Calculations on an O vacancy with added NH near the interface of amorphous HfO2 on amorphous InGa3Zn2O8 (0.2 Å into the amorphous HfO2 from interface 1) with r2SCAN meta-GGA (remark: one site in one model; one charge is only metastable; the glass itself may hold the carrier; the passivant doesn't stay bonded at the defect; includes a wider rearrangement of the stack; the same calculation in HSE06 missed its lab check) yield a (+6/+5) charge transition level above the VBM of amorphous InGa3Zn2O8 of 0.42 eV and a (+4/0) charge transition level above the VBM of amorphous InGa3Zn2O8 of 1.77 eV.

Calculations on V_O with added S near the a-Al2O3/a-InGa3Zn2O8 interface (0.7 Å into the amorphous Al2O3 from interface 1) with HISS (remark: one site in one model; a metastable level in HSE06; the defect moves or rebonds away from this site; includes a wider rearrangement of the stack; an unsure charge correction; its depth differs with its charge; the same calculation in HSE06 missed its lab check) yield a (+4/+3) charge transition level above the VBM of amorphous InGa3Zn2O8 of 1.91 eV.